Computed values

| Crystal | Case | Functional | Remark | Result |
|---|---|---|---|---|
| polar orthorhombic (Pca21) Hf0.5Zr0.5O2 with La on 12.5% of the cation sites, Ge on 6.25% of the cation sites and compensating vacancies on 3.12% of the O sites | stress-free, one quasi-random Hf13Zr13La4Ge2O62 cell, lowest unconstrained path found for polarization reversal in 32 formula units | r2SCAN+rVV10 | not checked against measurements | polarization switching barrier 93.8 meV per formula unit |
| HfO2:B (Pca2₁, 12.5% cation-site substitution, 3.12% of O sites vacant for charge balance) | cell relaxed to zero stress, single Hf28B4O62 SQS, lowest-energy polarization inversion path found with no imposed uniformity, 32 f.u. | DFT (LDA) | not checked against measurements; the saddle is unconfirmed | polarization switching barrier 49.1 meV per formula unit |
| polar orthorhombic (Pca21) ZrO2 with Ti on 6.25% of the cation sites | cell relaxed to zero stress, single Zr30Ti2O64 SQS, lowest-energy polarization inversion path found with no imposed uniformity, 32 f.u. | HSE06 on r2SCAN+rVV10 geometries | not checked against measurements; the saddle is unconfirmed | polarization switching barrier 24.6 meV per formula unit |
| polar orthorhombic HfO2 (space group Pca2_1) with 6.25% of the cations replaced by In and 6.25% by Ta | mechanically free, single SQS configuration Hf28In2Ta2O64, uniform polarization flip, spacer layers turn polar and polar layers turn into spacers | DFT (LDA) | not checked against measurements | polarization switching barrier 116.7 meV per formula unit; total energy change on polarization reversal with the dopant configuration frozen 1.0 meV per formula unit; half the switched polarization along c 56.7 μC cm⁻² |
| wurtzite GaN with Zn on 12.5% of the cation sites and Mo on 4.17% of the cation sites | stress-free, one quasi-random Ga40Zn6Mo2N48 cell, uniform polarization reversal through the layered hexagonal structure | r2SCAN+rVV10 | not checked against measurements | polarization switching barrier 365.9 meV per formula unit; total energy change on polarization reversal with the dopant configuration frozen 5.2 meV per formula unit; half the switched polarization along c 132.1 μC cm⁻² |
| wurtzite AlN containing 16.7 at.% erbium relative to total cations | zero stress, one Al40Er8N48 SQS supercell, coherent switching path through the planar layered-hexagonal structure | HSE06 on r2SCAN+rVV10 geometries | not checked against measurements | polarization switching barrier 229.3 meV per formula unit |
| Sc-doped wurtzite GaN with Sc on 16.7% of cation sites, confined to alternate (0001) planes | stress-free Ga40Sc8N48 supercell, lowest-barrier unconstrained polarization reversal pathway found in 48 f.u. | DFT-r2SCAN | not checked against measurements | polarization switching barrier 96.7 meV per formula unit |
| wurtzite AlN with In on 16.7% of the cation sites | (0001) film at -2% biaxial strain, one quasi-random Al40In8N48 cell, uniform polarization reversal through the layered hexagonal structure | DFT (LDA) | not checked against measurements | polarization switching barrier 652.5 meV per formula unit; total energy change on polarization reversal with the dopant configuration frozen 0.3 meV per formula unit; half the switched polarization along c 142.0 μC cm⁻² |
| GaN (wurtzite), Li content 12.5% and Nb content 12.5% of cation sites | cell relaxed to zero stress, single Ga36Li6Nb6N48 SQS, lowest-energy polarization inversion path found with no imposed uniformity, 48 f.u. | DFT-PBEsol | not checked against measurements; the saddle is unconfirmed | polarization switching barrier 63.3 meV per formula unit |
| ZrO2:In (Pca2₁, 12.5% cation-site substitution, 3.12% of O sites vacant for charge balance) | stress-free, single Zr28In4O62 special quasirandom structure, collective polarization reversal through the nonpolar tetragonal intermediate | DFT-r2SCAN | not checked against measurements | polarization switching barrier 28.6 meV per formula unit; total energy change on polarization reversal with the dopant configuration frozen 26.3 meV per formula unit; half the switched polarization along c 38.7 μC cm⁻² |
| HfO2:Fe (Pca2₁, 6.25% cation-site substitution, 1.56% of O sites vacant for charge balance) | cell relaxed to zero stress, single Hf30Fe2O63 SQS, lowest-energy polarization inversion path found with no imposed uniformity, 32 f.u. | r2SCAN+rVV10 | not checked against measurements | polarization switching barrier 45.5 meV per formula unit |
| HfO2:Co (Pca2₁, 9.38% cation-site substitution, 4.69% of O sites vacant for charge balance) | stress-free, single Hf29Co3O61 special quasirandom structure, collective polarization reversal through the nonpolar tetragonal intermediate | DFT-r2SCAN | not checked against measurements | polarization switching barrier 22.2 meV per formula unit; total energy change on polarization reversal with the dopant configuration frozen 15.6 meV per formula unit; half the switched polarization along c 41.3 μC cm⁻² |
| polar orthorhombic Hf0.5Zr0.5O2 (space group Pca2_1) with 12.5% of the cations replaced by Gd and 12.5% by Ta | zero stress, one Hf12Zr12Gd4Ta4O64 SQS supercell, coherent switching, oxygen moving across the cation planes, Pbcm pathway | HSE06 on r2SCAN+rVV10 geometries | not checked against measurements | polarization switching barrier 156.2 meV per formula unit |
| wurtzite AlN containing 16.7 at.% boron relative to total cations | zero stress, one Al40B8N48 SQS supercell, coherent switching path through the planar layered-hexagonal structure | r2SCAN+rVV10 | not checked against measurements | polarization switching barrier 299.6 meV per formula unit; total energy change on polarization reversal with the dopant configuration frozen 1.4 meV per formula unit |
| polar orthorhombic (Pca21) HfO2 with Lu on 6.25% of the cation sites and Ta on 6.25% of the cation sites | stress-free, one quasi-random Hf28Lu2Ta2O64 cell, lowest unconstrained path found for polarization reversal in 32 formula units | DFT-PBEsol | not checked against measurements | polarization switching barrier 58.5 meV per formula unit |
| wurtzite AlN with In on 8.33% of the cation sites, with the dopants filling whole columns along c | stress-free, Al44In4N48 cell, uniform polarization reversal through the layered hexagonal structure | HSE06 on r2SCAN+rVV10 geometries | not checked against measurements | polarization switching barrier 288.1 meV per formula unit |